## amorphous InGaZnO4, Zn atom (bonded to 4 O; 3.39 Å from the defect) at an O vacancy with one H 2.3 Å away (charge +1; as H on metal; the missing O was bonded to 1 In, 1 Ga and 2 Zn; the metals nearest to the vacant site are Ga at 2.0 Å, Zn at 2.2 Å, Zn at 2.4 Å, In at 3.0 Å and Ga at 3.1 Å)
HSE06 on r²SCAN geometries results
remark: such values missed their lab check; a learned potential made the glass; the sign means little, as η is near 1
⁶⁷Zn NMR quadrupolar coupling parameter C_Q: 28.2 MHz